{"compound": "Li2BaSiSTe3", "space_group": "Cm", "method": "LDA", "formation energy per atom [eV atom⁻¹]": -1.03}